GGA-PBEsol gives LuGaAl2O6 [R3m, rhombohedral] (remark: without LO-TO splitting) an ω_max(Γ) of 714 cm^-1. SevenNet-l3i5+D3(BJ) (machine-learned potential) gives B2PSb [R3m, rhombohedral] (-1% strain applied along the [11-20] axis) (remark: without LO-TO splitting) an ω_max(Γ) of 740 cm^-1. r2SCAN meta-GGA predicts that LiTl4F5 [I4/m] (remark: without LO-TO splitting) has an ω_max(Γ) of 440 cm^-1. MACE-MPA-0 (machine-learned potential) predicts that CaAuMnSi2 [I-4m2, tetragonal] (remark: without LO-TO splitting) has an ω_max(Γ) of 325 cm^-1. rVV10 predicts that MoN2F4 [P-1, triclinic] (uniaxial ε_[100] = +1.6%, ε⊥ = 0) (remark: without LO-TO splitting) has an ω_max(Γ) of 2319 cm^-1. r2SCAN meta-GGA predicts that AgGaSO5 [C2/c, monoclinic] (remark: without LO-TO splitting) has an ω_max(Γ) of 1102 cm^-1. GGA-PBEsol gives LaAu2ZnGe [I-4m2, tetragonal] (remark: without LO-TO splitting) an ω_max(Γ) of 197 cm^-1. r2SCAN meta-GGA gives Y3Hg2Ga [P4/mmm, tetragonal] (remark: without LO-TO splitting) an ω_max(Γ) of 153 cm^-1. PET-OMat-S (machine-learned potential) gives C49 zirconium disilicide (+1.5% strain applied along the [100] axis) (remark: without LO-TO splitting) an ω_max(Γ) of 416 cm^-1. r2SCAN meta-GGA predicts that CoNi2Cd3 [P4/mmm, tetragonal] (keeping the CoNi2Ga3 lattice) (remark: without LO-TO splitting) has an ω_max(Γ) of 325 cm^-1. PET-OMAD-S (machine-learned potential) gives La4CuZn [P4/mmm] (remark: doubtful: it relaxed to a cell whose proportions differ from the given one's by over 8%; without LO-TO splitting) an ω_max(Γ) of 133 cm^-1. GGA-PBEsol predicts that Fr2CuAgTiS4 [C222, orthorhombic] (-2% strain applied along the [010] axis) (remark: without LO-TO splitting) has an ω_max(Γ) of 422 cm^-1.